DFT results

Q: What does vdW-DF3-opt1 give for ordered Hf2.5Zr0.5GaN (Amm2)?
A: The formation energy per atom is -1.16 eV/atom.

Task: estimate the DFT (PBEsol) result for AuNaP2 (Cm).
Answer: formation energy per atom -0.24 eV/atom

Q: What does SevenNet-0 (machine-learned potential) give for AlZnNb4C2 (P-6m2)?
A: The formation energy per atom is -0.49 eV/atom.

Task: estimate the PET-OMAD-S (machine-learned potential) result for ordered Mg0.5Hg0.5S (P3m1).
Answer: formation energy per atom -0.80 eV/atom

Q: What does DFT-LDA give for GaTi3B4 (Pmmm) (remark: doubtful: it includes the strain energy of another functional's geometry)?
A: The formation energy per atom is -0.91 eV/atom.

Task: estimate the DFT (PBEsol) result for ordered Sn0.5Ge2.5Pb (R3m).
Answer: formation energy per atom 0.20 eV/atom

Q: What does DFT-LDA give for RhNaF6 (R-3) (remark: doubtful: it includes the strain energy of another functional's geometry)?
A: The formation energy per atom is -1.98 eV/atom.

Q: What does r2SCAN+SOC give for SnHgCuAuS4 (I-4)?
A: The formation energy per atom is -0.28 eV/atom.